Computed values

CaTe2O5 (space group P2_1/c) by HSE06 hybrid DFT => heat of formation -1.63 eV atom⁻¹
Ba3Er2P4S16 (space group Pbcn) by vdW-DF3-opt2 => heat of formation -1.25 eV atom⁻¹
pyrite-type ZnS2 by DFT (PBEsol) => heat of formation -0.43 eV atom⁻¹
D03 GaFe3 (space group Fm-3m) by HSE06 hybrid DFT => heat of formation -0.06 eV atom⁻¹
orthorhombic CuGeO3 (space group Pmma) by r2SCAN+D3 => heat of formation -1.37 eV atom⁻¹
Pb4V2O21Se6 (space group Fdd2) by r2SCAN+rVV10, corrected for spin-orbit coupling => heat of formation -1.35 eV atom⁻¹
Be12Ti (space group I4/mmm) by HSEsol => heat of formation -0.15 eV atom⁻¹
Th2Cu3K3S7 (space group Cmcm) by r2SCAN, corrected for spin-orbit coupling => heat of formation -1.53 eV atom⁻¹